Calculated properties

Crystal & Case & Method & Remark & q (E_VBM ≤ E_F ≤ E_CBM, Si0.5Ge0.5) [e] \\
\hline
an O vacancy near the interface of SiO2 on relaxed Si0.5Ge0.5(001) & 3.1 Å into the amorphous SiO2 from interface 1, at a site bonded to 2 Si & HISS & one site in one model; shallow levels aren't counted & 0.00 \\